Computed values

Within HSE06, the (Vac_{Ge}–Sb_{Ge}) defect complex in diamond-cubic germanium (Fd-3m) (at the measured lattice, charge 0, spin 1/2, about Cs symmetry) is found to have a sum of Ge atomic spin populations of 0.98 electrons and a sum of Sb atomic spin populations of 0.02 electrons.

Within rev-vdW-DF2, a cluster of 6 Pt atoms on a single layer of 1T-PtSe2 (lowest form found, unreacted with the surface) (remark: the same calculation in r2SCAN+rVV10 missed its lab check; rests on an intact structure that is metastable against reacting with the surface; the program warned about an electronic state) is found to have a cohesive energy per atom of the adsorbed cluster, including its bonding to the surface, vs. free atoms (positive = bound) of 4.26 eV.

Within r²SCAN on HSE06 geometries, Al on B's site next to Be on B's site in h-BN (P63/mmc) (at the measured lattice, charge 0, spin 1/2, about C1 symmetry, nucleus: Al with 4 N at 1.75 to 2.03 Å, part of the defect, 1.79 Å from the atom with the most spin) (remark: the sign means little, as η is near 1) is found to have a ²⁷Al CQ of -12.3 MHz.

Within r²SCAN, an O atom (bonded to 3 In and 1 Zn; 2.94 Å from the defect) at interstitial H (charge -1; as H on metal; nearest metals In at 1.8 Å, In at 2.1 Å, Ga at 2.7 Å, Ga at 2.8 Å and In at 3.2 Å) in amorphous In-Ga-Zn-O (In:Ga:Zn = 2:3:1) (remark: not checked against measurements; a learned potential made the glass; the structure isn't a minimum in HSE06; usually not the lowest form at this charge; includes a lasting rearrangement of the glass; without the cell's charged background, about 0.2 eV higher per unit of positive charge; with the core hole its sign may differ) is found to have an O 1s binding energy shift in the initial-state approximation, relative to the O mean in the pristine film of 0.11 eV and an initial-state O 1s core-level shift (CLS) from the same atom's binding energy in the pristine structure of 0.01 eV.

Within r²SCAN+rVV10, a loss peak (mostly the O-H stretch of hydrogen-bonded OH bonded to Si) in the infrared difference spectrum (after less before, reacting groups only, field normal to the surface, 20 cm-1 line width) of the step O-MoCl4* + H2O → O-MoCl3(OH)* + HCl (earlier: MoCl5 binds at O-H and loses Cl as HCl) on OH-terminated α-cristobalite SiO2(101) with 4.9 single Si-OH groups per nm² (1.6 nm² cell) (remark: not checked against measurements; the product may have lower forms) is found to have a lost infrared intensity, normalised to one cell and quoted for a single line of matching height of 100 km/mol.

BH_ads → B_ads + H_ads on the (111) surface of platinum was studied in r²SCAN+rVV10//rev-vdW-DF2 (remark: not checked against measurements), where its reaction energy relative to isolated adsorbed species, without coadsorbate interactions equals 0.11 eV.

Within r²SCAN+rVV10//rev-vdW-DF2, the reaction Rh(hfac)(CO)2* + H* → Rh(CO)2* + Hhfac* on Rh(100) (Hhfac: hexafluoroacetylacetone (enol), hfac: hexafluoroacetylacetonate) (remark: the same calculation in rev-vdW-DF2 missed its lab check) is found to have a reaction barrier referenced to the separately adsorbed reactants of 1.67 eV.

The reaction O-H* + O-SiH3* → (O)2SiH2* + H2 (later ligand exchange; following O-H* + SiH3(NiPr2) → O-SiH3* + HNiPr2; the grafted Si is bonded to one O of the surface) on hydroxylated monoclinic HfO2(001), with 7.6 bridging OH per nm² (1.06 nm² cell) was studied in transition-state theory on RPBE//r²SCAN+rVV10 (remark: r2SCAN+rVV10 missed its lab check on barriers; may be largely strain), where its common logarithm of the barrier-crossing rate coefficient in s⁻¹ at 100 °C equals 1.1, its common logarithm of the barrier-crossing rate coefficient in s⁻¹ at 200 °C equals 3.3, its common logarithm of the barrier-crossing rate coefficient in s⁻¹ at 300 °C equals 4.8 and its common logarithm of the barrier-crossing rate coefficient in s⁻¹ at 400 °C equals 5.8.

Within HSE06, Ge on Al's site next to a vacancy of O in alpha-Al2O3 (R-3c) (net spin 0 μB at charge +1 and 1 μB at charge 0) is found to have a configuration coordinate displacement ΔQ for the +1/0 transition of 1.50 amu^½ Å and a largest atom displacement on changing charge state, +1/0 of 0.15 Å.

The etch step *OH + *OH → *O + H2O(g) (H2O forming from OH and a neighbouring OH; once the site has reacted with 2 HBr) on bare RuO2(110) (1.18 nm² cell) was studied in rev-vdW-DF2//r²SCAN+rVV10 (remark: not checked against measurements; its electronic state is in doubt; other bonds change too; r2SCAN+rVV10's magnetism here may be an artefact; the initial surface may have a lower form), where its reaction energy to separated products at the most favorable site found equals 1.68 eV.

Within rev-vdW-DF2, hfac adsorbed on Al-terminated θ-CuAl2(001) precovered with 8.2 F per nm² (1.83 nm² cell, hfac: hexafluoroacetylacetonate) (remark: this method missed its lab check on clean surfaces; the surface itself rearranges; the layer rearranges into a lower form than its reference; an adsorbed state may be short-lived; may include a further rebuilding of the surface) is found to have a formation energy with H2O(g), CH4(g), HF(g) and H2(g) as reference species of 6.78 eV and a change in adsorbate binding energy from the clean surface (positive = weakened, negative = strengthened) of 0.54 eV.

Al(CH3)2Cl on Me-amd-precovered Al/Sc-terminated Al3Sc(111) (2.5 Me-amd/nm²) (2.03 nm² cell, Me-amd: N,N'-dimethylacetamidinate) was studied in rev-vdW-DF2, where its minimum Al-Al bond length between adsorbate and surface equals 2.74 Å, its nearest-neighbour Al_ads–Sc_surf distance equals 3.29 Å, its nearest-neighbour Cl_ads–Sc_surf distance equals 2.71 Å, its Al–C bond distance in the adsorbate equals 1.99 Å and its Al–Cl bond distance in the adsorbate equals 2.33 Å.

The point defect As_{In} in zinc-blende indium(III) phosphide (F-43m) (charge +1, spin 1/2, about Td symmetry, nucleus: As with 4 P at 2.45 to 2.47 Å, part of the defect, 2.45 Å from the atom with the most spin) was studied in HSE06 (remark: the isotropic part lacks core polarization; in a test radical the isotropic part was over 25% off the all-electron value), where its ⁷⁵As isotropic hyperfine coupling constant a_iso equals 3176 MHz and its axial hyperfine interaction parameter b for ⁷⁵As (where A∥ = a + 2b) equals 0.00 MHz.

The point defect In_{As} in CuAu-I ordered GaInAs2 (P-4m2) (an ordered alloy, in its lowest form at each charge) was studied in HSE06 (remark: the spin is unsure; not checked against measurements), where its relaxation volume for q = +2, EF at the VBM equals 22.1 Å^3, its relaxation volume ΔV_rel of the +2 charge state, Fermi energy at the conduction band edge equals 55.4 Å^3, its strain derivative of the defect formation energy, dE_f/dε, for biaxial tension in the (001) plane, q = +2, EF at the VBM equals -176 meV/%, its strain coefficient of the formation energy (tension positive) for uniaxial loading along [100] of the tetragonal cell with free lateral relaxation, most negative or least positive over orientations, charge +2, Fermi level at EV equals -156 meV/% and its upper limit over orientations of the formation energy vs. tensile strain slope, [100] uniaxial stress in the tetragonal setting, charge +2, Fermi energy at the valence band edge equals -16 meV/%.

Within PBEsol on r²SCAN geometries, one impact of a neutral 50 eV Ar atom on bare Cu(111) (incident at 30° from the normal, on a line that passes 0.53 Å from Cu at the top and 1.92 Å from Cu at the top, slab at 0 K, at the moment of the greatest force on the projectile) (remark: not checked against measurements; one trajectory, not a mean) is found to have a potential energy V (zero for the slab at rest with the projectile far away) of 27.48 eV.

Within HISS, Al substituting for Si close to the interface of SiO2 with the polar 4H-SiC surfaces (5.9 Å into the 4H-SiC from interface 1, the Si face, (0001), of 4H-SiC against SiO2, at a site bonded to 4 C) (remark: one site in one model; the same calculation in HSE06 missed its lab check) is found to have a position of the 0/-1 charge transition level relative to the valence-band maximum of 4H-SiC of 0.77 eV.

the reaction HCHO* → HCO* + H* on Ir(111) precovered with 1.9 hfac per nm² (1.61 nm² cell, hfac: hexafluoroacetylacetonate) was studied in r²SCAN+rVV10//rev-vdW-DF2 (remark: the same calculation in rev-vdW-DF2 missed its lab check on clean surfaces' barriers; any barrier to entering the layer is left out; the saddle is mainly another motion than the bond's breaking), where its energy of the activated complex relative to the reactant in the gas phase equals -1.11 eV.

Within HSE06-D3(BJ) on r²SCAN+rVV10 geometries, a single N atom on free-standing single-layer 1H-WS2 with a monovacancy in the upper S plane (at the transition state for passing through) (remark: a lower path may be missing) is found to have a total m_spin of 1 μ_B, a size of the largest atomic magnetic moment antiparallel to the main moment, integrated over its PAW sphere of 0.09 μ_B, a maximum atomic magnetic moment, absolute value integrated over the PAW sphere of 0.52 μ_B and a theoretical HOMO–LUMO gap at the Γ point in a periodic sheet of 80 atoms of 1.05 eV.

A Ga atom (with a share of the trapped electrons; neighbours O at 1.88, 1.88 and 1.95 Å; nearest metal Ga at 2.50 Å; 1.79 Å from the defect) at an O vacancy with one H 2.3 Å away (charge -1; as H on metal; the missing O was bonded to 2 Ga and 1 Zn; the metals nearest to the vacant site are Ga at 1.6 Å, Ga at 1.8 Å, Zn at 2.5 Å, Zn at 2.9 Å and Zn at 3.3 Å) in a-Ga-Zn-O (cation ratio Ga:Zn = 1:5) was studied in LAK ΔSCF on r²SCAN geometries (remark: not checked against measurements; a learned potential made the glass; metals trap two of the electrons, and in HSE06 such forms are almost never as stable as charge +1; without the cell's charged background, about 0.2 eV higher per unit of positive charge), where its ΔEB(Ga 2p) with respect to the pristine-film Ga average equals -0.38 eV.

Within r²SCAN, an O atom (bonded to 2 In and 1 Ga; 3.69 Å from the defect) at interstitial H (charge +1; as a hydroxyl; nearest metals Zn at 2.4 Å, Zn at 2.5 Å, In at 2.6 Å, Ga at 2.6 Å and Ga at 2.8 Å) in amorphous In-Ga-Zn-O (In:Ga:Zn = 4:1:1) (remark: such values missed their lab check; a learned potential made the glass) is found to have a ¹⁷O quadrupolar coupling constant C_Q of 5.69 MHz and a quadrupole asymmetry parameter η of 0.40.

TiF4 adsorbed on the Al-terminated (110) face of Al3Ti after preadsorption of 3.6 CH3CH(CH2)CH3 species per nm² (1.4 nm² cell) was studied in RPBE//rev-vdW-DF2 (remark: the same calculation in rev-vdW-DF2 missed its lab check on clean surfaces), where its Ead (negative = bound) equals 0.21 eV and its change in adsorbate binding energy from the clean surface (positive = weakened, negative = strengthened) equals 1.45 eV.

Pd on Ga's site in β-Ga2O3 (C2/m) (charge -1, spin 1, on the Ga site with 6 O at a mean 2.00 Å, about Cs symmetry, nucleus: Pd with 6 O at 2.12 to 2.24 Å, part of the defect and with the most spin) was studied in HSE06 (remark: transition-metal guests' couplings missed their lab check; the orbital term is left out, and may be large), where its ¹⁰⁵Pd principal hyperfine constant A1 (smallest in magnitude) equals 95.5 MHz, its principal ¹⁰⁵Pd hyperfine coupling of middle magnitude equals 101 MHz, its largest-magnitude principal value of the ¹⁰⁵Pd hyperfine tensor equals 109 MHz and its core-polarization contribution to the ¹⁰⁵Pd Fermi-contact hyperfine term equals 26.1 MHz.

Within ωB97X-D3(BJ), the transition state of the gas-phase addition W((CH3)3CN)2(N(CH3)2)2 + N2H4 → W((CH3)3CNH)((CH3)3CN)(N(CH3)2)2(NH2NH) (singlet path) is found to have an imag. freq. (abs. value) of 1509 cm^-1 and a net Hirshfeld charge on the first reactant moiety of 0.11 e.

Within RPBE//r²SCAN+rVV10, the reaction AlCH3(g) → AlCH3* (adsorption of a growth species) on H-covered (000-1) surface of InN (H on three top atoms in four, 1.30 nm² cell) (remark: not checked against measurements; a bond of the slab itself opens) is found to have an adsorption energy E(surface + adsorbate) − E(surface) − E(free adsorbate) of -2.02 eV.